Calculated properties

r²SCAN run on Ba2LaAg5O6 in C2/m finished: electron mass (at 6° from the normal to the bc plane) = 0.55 m_e, electron mass (along b) = 0.84 m_e, electron mass (at 6° from c) = 2.6 m_e
r²SCAN+rVV10 run on NaAgCeCl6 in P-31c finished: mean Bader basin volume (Na) = 9.2 Å³, mean Bader basin volume (Ag) = 18.7 Å³, mean Bader basin volume (Ce) = 17.6 Å³, mean Bader basin volume (Cl) = 31.9 Å³
r²SCAN run on HoCo6Ge6 in #191 finished: volume = 13.3 Å³/atom
r²SCAN run on Ag8Al3 in C2/m finished: colour CIELAB (L*) = 86, colour CIELAB (a*) = 0.00, colour CIELAB (b*) = 5, colour CIELAB (C*) = 5